First-principles data

TiMoB [Cmcm, No. 63] was studied in r2SCAN, where its Ti 3d PDOS at EF (states/eV/Ti atom) equals 0.65, its Mo 4d PDOS at EF (states/eV/Mo atom) equals 0.45 and its B 2p PDOS at EF (states/eV/B atom) equals 0.12.

Within r2SCAN+rVV10, Cs5Ga3Se7 [C2/m, No. 12] is found to have an energy offset between the first and second valence bands of 0.06 eV.

SrIn3Al [I4mm, No. 107] was studied in r2SCAN, where its heat of formation equals -0.4 eV atom⁻¹.

Hf6In2Al [P-62m, No. 189] was studied in r2SCAN, where its CIELAB lightness equals 77, its CIELAB a* equals -3, its CIELAB b* equals 15 and its chroma (C*ab) equals 15.